Calculated properties

formula	space group	case	functional	theoretical min. direct gap [eV]
Cd6S5Te	C2	(100) surface, 6.3 Å film	WC	1.663
ordered WSe0.5Te1.5	Pmc21	freestanding sheet, 2 layers	HSE	1.305
ordered MoS0.5Te1.5	C2/m	-	HISS+SOC	1.280
lanthanum disilicate (La2Si2O7)	C2/m	(110) slab, 5.7 Å film	GGA-PBEsol	3.675